Calculated properties

hybrid DFT (HSE06) predicts that the (010) face of zirconium rhodium arsenide ZrRhAs (Pnma, orthorhombic) (3.9-Å-thick slab) has a calculated band gap of 0.0 eV.
DFT (r2SCAN) predicts that TiMoCo6 (P4/mmm) has a lattice constant a of 3.547 Å and a lattice constant c of 7.087 Å.
PET-MAD-S 1.6 (machine-learned potential) predicts that Si substituting for P (next to 2 Nb and 4 Ta) in TaNbAsP (P1) (1 in 12) has a substitution energy of 1.3 eV.
DFT (r2SCAN) gives a neutral Ga-site vacancy ($\mathrm{V_{Ga}}$) (site 2 of 2) in indium gallium aluminum phosphide InGa$_{2}$AlP$_{4}$ (P1, triclinic) (48-atom host supercell) a mean outward shift of the defect site's first shell of neighbours of -0.050 Å and a largest shift of a host atom of 0.186 Å.
hybrid DFT (HSE06) gives the (11$\bar{2}$0) face of cesium silver gold telluride Cs$_{2}$AgAuTe$_{2}$ (P$\bar{6}$m2, hexagonal) (9.5-Å-thick slab) a calculated band gap of 2.6 eV.
SCAN+rVV10 gives the Mo-Ni compound MoNi$_{5}$ (Cmmm, orthorhombic) (remark: doubtful: it includes the strain energy of another functional's geometry) a formation energy of 0.0 eV/atom.
DFT (r2SCAN) gives AgHg2GaSeS3 (Cm) an elastic Debye temperature of 185.0 K.
DFT (r2SCAN) predicts that a neutral Rb-site vacancy ($\mathrm{V_{Rb}}$) in rubidium platinum selenide RbPt$_{2}$Se$_{3}$ (R$\bar{3}$m, rhombohedral) (24-atom host supercell) has a calculated widest gap near the Fermi level of 1.163 eV and a calculated gap between filled and empty levels of 0.000 eV.
SevenNet-l3i5 (machine-learned potential) gives Fe substituting for Ni (4-fold site) in Y2RhNi3Ga4 (C222) (1 in 9) a substitution energy of 0.7 eV.
r2SCAN-L gives N substituting for C ($\mathrm{N_{C}}$) (site 1 of 3) in niobium vanadium carbide Nb$_{2}$V$_{2}$C$_{3}$ (R3m, rhombohedral) (1 out of 12) a density of states within about 0.4 eV of the Fermi level of 0.569 states/eV per atom.
HSEsol+SOC predicts that the Nb-Rh-Al compound NbRh$_{2}$Al$_{3}$ (P4/mmm, tetragonal) has a calculated band gap of 0.0 eV.
hybrid DFT (HSE06) predicts that the (001) surface of Mg5Pt6Al (Immm) (18.7 Å film) has a calculated band gap of 0.0 eV.
DFT (PBEsol) gives Fe substituting for Mn ($\mathrm{Fe_{Mn}}$) in CaMnC$_{2}$O$_{6}$ (R$\bar{3}$, rhombohedral) (1 out of 4) a net spin moment of the cell of 19 μB and a largest spin moment on one atom of 4.477 μB.
hybrid DFT (HSE06) gives Pb substituting for Al (next to 6 Al, 4 Cu and 4 Rh) in RhCu2Al3 (P4/mmm) (1 in 12) a density of states within about 0.4 eV of the Fermi level of 0.287 states/eV per atom.
DFT (r2SCAN) gives SrPtSb2 (Cmcm) a calculated band gap of 0.0 eV.
DFT (PBEsol) gives a neutral Ti vacancy in ScTiAl6 (P4/mmm) (64-atom cell, from the pure elements) a formation energy of 1.5 eV.
DFT (r2SCAN) predicts that a neutral C interstitial in HfRhNi2 (P4/mmm) (32-atom cell, from the pure elements) has a formation energy of -0.4 eV.
PBEsol+SOC predicts that a thin film exposing the (0001) face of gold antimonide Au$_{3}$Sb$_{2}$ (thickness ≈ 8 Å, Pt substituted for the outermost Au) has a calculated band gap of 0.0 eV.
DFT (r2SCAN) gives the (110) face of Zr-Zn compound Zr$_{2}$Zn$_{3}$ (Fdd2, orthorhombic) (7.7-Å-thick slab) a density of states within about 0.2 eV of the Fermi level of 0.893 states/eV per atom.
mBEEF predicts that the (10$\bar{1}$0) face of In$_{3}$P$_{2}$As (P6$_{3}$mc, hexagonal) (3.6-Å-thick slab) (remark: doubtful: it includes the strain energy of another functional's geometry) has a surface energy of 0.4 J/m2.
DFT (PBEsol) gives InSnBr3 (R-3) (remark: doubtful) a static dielectric constant of 22.
hybrid DFT (HSE06) predicts that Y substituting for La ($\mathrm{Y_{La}}$) in LaScB$_{2}$O$_{6}$ (R$\bar{3}$, rhombohedral) (1 out of 4) has a substitution energy of 0.0 eV.
DFT (PBEsol) predicts that the (100) surface of ZrNi5B2 (Immm) (8.4 Å film) has a calculated band gap of 0.0 eV.
rev-vdW-DF2 predicts that neutral Ga on the Al site ($\mathrm{Ga_{Al}}$) (10-fold site) in Ca-Ga-Al compound Ca$_{2}$Ga$_{2}$Al$_{5}$ (P4/mmm, tetragonal) (36-atom cell, μ$_{i}$ = μ$_{i}$(pure element)) (remark: doubtful: it includes the strain energy of another functional's geometry) has a formation energy of -0.1 eV.